{"compound": "baddeleyite-type hafnium dioxide", "system": "C interstitial defect, total magnetic moment 0 μB for q = 0 and 1 μB for q = -1, metastable configuration at q = 0", "method": "DFT-HSE06", "remark": "one charge is never the lowest (negative U); such energies were too low in their lab check", "photon energy of vertical emission on electron capture at charge 0, if radiative [eV]": 0.48, "E_opt (vertical), electron photoionization to the conduction band from charge -1 [eV]": 3.50}
{"compound": "HfZrO4", "space_group": "Pc", "system": "vacancy of O, on the O site with 2 Hf + 2 Zr neighbours at a mean 2.19 Å, net spin 1 μB at charge +1 and 0 μB at charge 0, in a metastable form at charge +1", "method": "HISS", "remark": "the host also self-traps holes; such values missed their lab check", "E_em for hole capture at q = 0 (vertical, if radiative) [eV]": 3.44, "vertical photoionization energy for hole emission from charge state +1 [eV]": 5.52}
{"compound": "low quartz (silicon dioxide)", "system": "substitutional Pd impurity at the Si site, total magnetic moment 1 μB for q = -1 and 0 μB for q = -2, metastable configuration at q = -1", "method": "DFT-HSE06", "remark": "a lower state was found; such energies were too low in their lab check", "photon energy of vertical emission on electron capture at charge -1, if radiative [eV]": 1.65, "E_opt (vertical), electron photoionization to the conduction band from charge -2 [eV]": 4.03, "E_em for hole capture at q = -2 (vertical, if radiative) [eV]": 3.79, "vertical photoionization energy for hole emission from charge state -1 [eV]": 6.17}
{"compound": "indium gallium zinc oxide", "space_group": "P2/m", "system": "substitutional Li impurity at the Zn site next to an In vacancy, cation-ordered structure, In site coordinated by 6 O, average distance 2.19 Å, total magnetic moment 2 μB for q = -2 and 1 μB for q = -3", "method": "HISS", "remark": "one charge is never the lowest (negative U); the pair isn't bound at some charges; such values missed their lab check", "photon energy of vertical emission on electron capture at charge -2, if radiative [eV]": 0.63, "E_opt (vertical), electron photoionization to the conduction band from charge -3 [eV]": 3.28, "E_em for hole capture at q = -3 (vertical, if radiative) [eV]": 0.76, "vertical photoionization energy for hole emission from charge state -2 [eV]": 3.41}
{"compound": "4H-carborundum", "system": "substitutional Co impurity at the Si site, at a hexagonal (h) Si lattice site, total spin moment 4 μB in the -1 charge state and 3 μB in the -2 charge state", "method": "DFT-r2SCAN", "remark": "the spin is unsure; such energies were too low in their lab check", "photon energy of vertical emission on electron capture at charge -1, if radiative [eV]": 0.74, "E_opt (vertical), electron photoionization to the conduction band from charge -2 [eV]": 1.18, "E_em for hole capture at q = -2 (vertical, if radiative) [eV]": 1.43, "vertical photoionization energy for hole emission from charge state -1 [eV]": 1.87}
{"compound": "elemental silicon", "system": "Mg at a substitutional site, net magnetization 3 μB (q = +1), 2 μB (q = 0)", "method": "HISS", "remark": "the spin is unsure; such values missed their lab check", "photon energy of vertical emission on electron capture at charge +1, if radiative [eV]": 0.89, "E_opt (vertical), electron photoionization to the conduction band from charge 0 [eV]": 1.24, "E_em for hole capture at q = 0 (vertical, if radiative) [eV]": 0.18, "vertical photoionization energy for hole emission from charge state +1 [eV]": 0.53}
{"compound": "CuAu-I ordered In0.5Ga0.5As", "space_group": "P-4m2", "system": "In vacancy, net magnetization 1 μB (q = 0), 2 μB (q = -1)", "method": "DFT-HSE06", "remark": "a lower electronic state was found; such energies were too low in their lab check", "photon energy of vertical emission on electron capture at charge 0, if radiative [eV]": 0.22, "vertical photoionization energy for hole emission from charge state 0 [eV]": 0.41}
{"compound": "zinc-blende boron monoarsenide", "system": "B vacancy, net magnetization 2 μB (q = -1), 1 μB (q = -2)", "method": "HISS", "remark": "the spin is unsure; such values missed their lab check", "photon energy of vertical emission on electron capture at charge -1, if radiative [eV]": 0.67, "E_opt (vertical), electron photoionization to the conduction band from charge -2 [eV]": 0.96, "E_em for hole capture at q = -2 (vertical, if radiative) [eV]": 1.19, "vertical photoionization energy for hole emission from charge state -1 [eV]": 1.48}
{"compound": "wurtzite GaN", "space_group": "P63mc", "system": "Au on Ga's site, net spin 3 μB at charge +1 and 2 μB at charge 0", "method": "DFT-HSE06", "remark": "such energies were too low in their lab check", "photon energy of vertical emission on electron capture at charge +1, if radiative [eV]": 1.96, "E_opt (vertical), electron photoionization to the conduction band from charge 0 [eV]": 2.83, "E_em for hole capture at q = 0 (vertical, if radiative) [eV]": 0.38, "vertical photoionization energy for hole emission from charge state +1 [eV]": 1.25}
{"compound": "m-zirconium oxide", "system": "substitutional Al impurity at the Zr site, net magnetization 2 μB (q = +1), 1 μB (q = 0)", "method": "HISS", "remark": "the same atoms are lower as another defect; such values missed their lab check", "photon energy of vertical emission on electron capture at charge +1, if radiative [eV]": 3.69}
{"compound": "beta-Si3N4", "space_group": "P63/m", "system": "Au on Si's site, net spin 0 μB at charge -1 and 1 μB at charge -2, in a metastable form at charge -1", "method": "DFT-r2SCAN", "remark": "a lower electronic state was found; such energies were too low in their lab check", "photon energy of vertical emission on electron capture at charge -1, if radiative [eV]": 2.70, "E_opt (vertical), electron photoionization to the conduction band from charge -2 [eV]": 3.89, "E_em for hole capture at q = -2 (vertical, if radiative) [eV]": 1.10, "vertical photoionization energy for hole emission from charge state -1 [eV]": 2.29}
{"compound": "β-gallia", "space_group": "C2/m", "system": "substitutional W impurity at the Ga site, Ga sublattice position coordinated by 6 O atoms, mean separation 2.00 Å, total spin magnetization 1 μB (charge state +2), 2 μB (charge state +1)", "method": "DFT-HSE06", "remark": "such energies were too low in their lab check", "photon energy of vertical emission on electron capture at charge +2, if radiative [eV]": 0.21, "E_opt (vertical), electron photoionization to the conduction band from charge +1 [eV]": 2.23}